{"compound": "•Ge≡Ge3 defect near the HfO2/Ge(001) interface", "system": "0.7 Å into the Ge from interface 2, the lower (001) face of Ge against HfO2, total charge 0, reaction: Ge-H + H′2 → Ge-H′ + HH′", "method": "RPBE", "remark": "one path at one site in one model; an end point may not be fully relaxed; more than one step, with one saddle converged; not checked against measurements", "saddle-point energy measured from the neutral passivated site and a gas-phase H2 molecule at infinite separation [eV]": 1.44}
{"compound": "amorphous phase of In-Ga-Zn-O with 1:4:1 cation stoichiometry", "system": "O atom (bonded to 3 Ga at 1.88 to 1.94 Å), defect-free, quenched sample 6", "method": "r2SCAN", "remark": "such values missed their lab check; a learned potential made the glass", "oxygen-17 quadrupolar coupling C_Q [MHz]": 4.70, "quadrupolar asymmetry parameter η_Q": 0.23}
{"compound": "gaseous RuI2(CO)4", "system": "name: tetracarbonyldiiodoruthenium", "method": "binary-encounter-Bethe (BEB) theory on G0W0 levels//ωB97X-D3(BJ)", "remark": "not checked against measurements", "total electron impact ionisation cross-section at 10 eV [Å²]": 1.10, "total electron impact ionisation cross-section at 12 eV [Å²]": 3.49, "total electron impact ionisation cross-section at 15 eV [Å²]": 7.21, "total electron impact ionisation cross-section at 20 eV [Å²]": 12.6, "total electron impact ionisation cross-section at 30 eV [Å²]": 20.8, "total electron impact ionisation cross-section at 50 eV [Å²]": 26.9}
{"compound": "tantalum(III) nitride", "space_group": "P-6m2, no. 187", "system": "interstitial vanadium diffusion", "method": "PBEsol on r²SCAN geometries", "remark": "not checked against measurements", "activation energy for migration within the (001) plane [eV]": 2.81, "E_m (3D) [eV]": 3.23, "transition-state solution energy of V, highest saddle, vs. elemental bulk V [eV]": 12.24}
{"compound": "amorphous In-Ga-Zn oxide (In:Ga:Zn = 3:2:1)", "system": "O atom (bonded to 4 In; 3.26 Å from the defect) at an O vacancy with one H 2.4 Å away (charge -1; as H on metal; the missing O was bonded to 1 In, 1 Ga and 2 Zn; the metals nearest to the vacant site are In at 1.7 Å, In at 1.9 Å, Ga at 2.5 Å, In at 2.5 Å and In at 3.4 Å)", "method": "LAK on r²SCAN geometries", "remark": "such values missed their lab check; a learned potential made the glass; it may ionize in a larger cell; metals trap two of the electrons, and in HSE06 such forms are almost never as stable as charge +1", "oxygen-17 quadrupolar coupling C_Q [MHz]": -1.70}
{"compound": "amorphous Si3N4 surface bearing 4.3 fluorine atoms and 4.3 NH groups per square nanometer", "system": "etch step (*N)3SiF + HF(g) + HF(g) → (*N)2SiF2 + *NH + HF(g) (HF breaking the Si-N back bond, with a second HF as the proton's relay), at the Si that starts bonded to F at 1.58, N at 1.73, N at 1.77 and N at 1.80 Å, whose 1.80 Å bond breaks, 1.16 nm² cell", "method": "r²SCAN+rVV10", "remark": "this method missed its lab check on barriers; a lower path may exist; its edge-sharing tetrahedra may be unusually reactive; one patch of a glass that a learned potential made; one site of one small amorphous model; the surface is metastable, as it has a lower form", "reaction barrier measured from the adsorbed initial state [eV]": 1.34, "E_TS (relative to separated reactants) [eV]": 0.15, "reverse activation energy relative to the adsorbed products [eV]": 2.92}
{"compound": "GaAl7N8", "space_group": "Cm", "system": "K on Ga's site, an ordered alloy", "method": "r²SCAN with HSE06 band edges", "remark": "a further charge may be stable", "highest stable defect charge state [e]": 0.00, "lowest stable charge state q [e]": -2}
{"compound": "amorphous In-Ga mixed oxide with a molar In-to-Ga ratio of 1:5", "system": "Ga atom (bonded to 4 O; to 5 O without the defect; 3.85 Å from the defect) at an O vacancy holding one H (charge -1; as H on metal; the missing O was bonded to 3 Ga; nearest metals Ga at 2.0 Å, Ga at 2.2 Å, Ga at 2.2 Å, Ga at 3.4 Å and In at 3.5 Å)", "method": "HSE06 on r²SCAN geometries", "remark": "such values missed their lab check; a learned potential made the glass; it may ionize in a larger cell; metals trap two of the electrons, and in HSE06 such forms are almost never as stable as charge +1", "⁷¹Ga quadrupolar coupling constant C_Q [MHz]": 30.6}